Calculated properties

At the AM05 level, GeSi2Sn [P3m1, trigonal] (-2% biaxial strain in the (10-10) plane) shows a theoretical band gap Eg of 0.00 eV.
At the DFT-LDA level, Si4TiW [F222, orthorhombic] shows a theoretical band gap Eg of 0.00 eV.
According to r2SCAN0, Al6P3AsSb2 [P3m1] has a theoretical band gap Eg of 1.75 eV.
According to DFT-LDA, Pb2HgO2I2 [C2/m] has a heat of formation of -1.00 eV per atom.
At the DFT (PBEsol) level, HSbSrZn [P3m1, trigonal] shows a c13 of 23.75 GPa, a c33 of 60.78 GPa, a c44 of 35.49 GPa, a Hill-averaged Poisson ratio of 0.214, a longitudinal sound speed in the polycrystalline material of 4.102 km s⁻¹ and a polycrystalline shear wave velocity of 2.475 km s⁻¹.
According to hybrid DFT (HSE06), InMg3Ni2Rh2 [Fmmm, orthorhombic] has a longitudinal sound speed in the polycrystalline material of 5.515 km s⁻¹, a polycrystalline shear wave velocity of 3.149 km s⁻¹ and an elastic-constant Debye temperature TD of 426.4 K.
At the DFT (r2SCAN) level, BaBiCuTe3 [P21/m, monoclinic] shows a theoretical lowest direct bandgap of 0.748 eV.
At the r2SCAN+D3(BJ) level, KTe [Pbam, orthorhombic] (-2.4% biaxial strain in the (001) plane, other dimensions held) shows a theoretical lowest direct bandgap of 1.272 eV.
At the DFT-LDA level, NbRuSi [P4/nmm, tetragonal] (on the lattice of NbCoSi) shows a density of states within about 0.2 eV of the Fermi energy of 0.654 states/eV per atom.
At the DFT (PBEsol) level, Cu2InGaSe2S2 [Fmm2] (-1.5% uniaxial strain along [010]) shows a mean atomic volume of 20.9 Å3/atom.
According to DFT (r2SCAN), ilmenite-type O3SnZn [R-3, rhombohedral] (-3% biaxial strain in the (0001) plane) (remark: without LO-TO splitting) has an ω_max(Γ) of 668 cm-1.
According to DFT (r2SCAN), Al4As3BN2 [I-4m2, tetragonal] has a lowest zone-centre optic mode frequency (negative when imaginary) of 90.94 cm-1.